Simulation summary

When MnTe in Cmc2_1 is calculated with PBEsol (remark: doubtful), the electron effective mass m* is 1.01 m₀.
We ran r²SCAN on anatase-type SnO2 (-3% (100) biaxial strain) and found that its electron effective mass m* is 0.27 m₀. When unstrained SnO2 (rutile, P42/mnm) is measured, the electron mass is 0.24 m_e.
We ran r²SCAN on CaZrO3 in Cm (-0.8% (010) biaxial strain) and found that its electron effective mass m* is 1.26 m₀.
We ran MS2 on TaNb3N4 in Pmm2 and found that its electron effective mass m* is 0.47 m₀.
When Cd3HgZn2Te6 in P3m1 (at 1.5 GPa) is calculated with PBEsol (remark: doubtful: the gap is so narrow that the bands may be inverted), the electron effective mass m* is 0.04 m₀.
We ran PBE on Ba2ZrSnO6 in P4/mmm and found that its electron effective mass m* is 0.32 m₀.
When GaAl2Sb3 in I-4m2 is calculated with PBEsol, the electron effective mass m* is 0.07 m₀.
When K2AgTaS4 in Fddd is calculated with PBE (remark: doubtful), the electron effective mass m* is 1.54 m₀.
When cubic ZrO2 in Fm-3m is calculated with MS2, the electron effective mass m* is 0.83 m₀.
When HfWO5 in I4mm is calculated with PBEsol, the electron effective mass m* is 0.44 m₀.
We ran r²SCAN on BaPbHf2O6 in P4/mmm (at 10 GPa) and found that its electron effective mass m* is 0.80 m₀.
When Ge5SiN8 in F-43m (+4.5% uniaxial strain along [111]) is calculated with PBE+D3(BJ), the electron effective mass m* is 0.35 m₀.
When PbSiCS in R3m (at 2 GPa) is calculated with GLLB-SC (remark: doubtful), the electron effective mass m* is 0.47 m₀.
When MgCdTe2 in P3m1 is calculated with r²SCAN, the electron effective mass m* is 0.15 m₀.
When NaAgNb2O6 in R3 is calculated with PBEsol (remark: doubtful), the electron effective mass m* is 0.93 m₀.
We ran PBEsol on β-quartz SiO2 (-1.5% (10-10) biaxial strain) and found that its electron effective mass m* is 0.53 m₀. When SiO2 (amorphous) is measured, the electron mass is 0.5 m_e (film, tunnelling effective mass, thermally grown thin oxide, Fowler-Nordheim tunnelling).
We ran LDA on SnC3O8 in C2 and found that its electron effective mass m* is 0.72 m₀.
We ran PBE on SrAs2O6 in P-31m and found that its electron effective mass m* is 0.46 m₀.
When WMoS3Se in P3m1 (+1.5% uniaxial strain along [1-100]) is calculated with GFN1-xTB (tight binding), the electron effective mass m* is 0.99 m₀.
We ran PBEsol+D3 on Mg4TeSe3 in P-43m and found that its electron effective mass m* is 0.21 m₀.
We ran LDA on La2YScO6 in Amm2 (at 5 GPa) and found that its electron effective mass m* is 0.98 m₀.
We ran WC on Pb2HfGeN4 in Cm and found that its electron effective mass m* is 0.53 m₀.
We ran PBE on In3GaP4 in Cm (+0.75% biaxial strain in the (001) plane) and found that its electron effective mass m* is 0.05 m₀.
We ran r²SCAN on Ga8P3As5 in P2 (-0.75% uniaxial strain parallel to [100]) and found that its electron effective mass m* is 0.08 m₀.
When α-NaOH in Cmcm (-1.5% uniaxial strain along [100]) is calculated with LAK, the electron effective mass m* is 0.50 m₀.
We ran PBEsol on ScInAl2O6 in P-3m1 (at 9 GPa) and found that its electron effective mass m* is 0.45 m₀.
We ran PBE on Ba2LaVO6 in I4/m (remark: doubtful) and found that its electron effective mass m* is 0.99 m₀.
We ran optB88-vdW on Sc2Sb2SeTe5 in R3m (remark: doubtful: the gap is so narrow that the bands may be inverted) and found that its electron effective mass m* is 0.76 m₀.
When GaAlAsP in Cm (+1.5% uniaxial strain parallel to [100]) is calculated with r²SCAN, the electron effective mass m* is 0.37 m₀.
We ran PBEsol on TiSiO4 in F-43m and found that its electron effective mass m* is 3.57 m₀.
When Si5GeN8 in Cc (uniaxial ε_[100] = -2.4%, ε⊥ = 0) is calculated with GFN1-xTB (tight binding), the electron effective mass m* is 1.03 m₀.
When Si9Ge3N16 in P1 is calculated with optB86b-vdW, the electron effective mass m* is 0.50 m₀.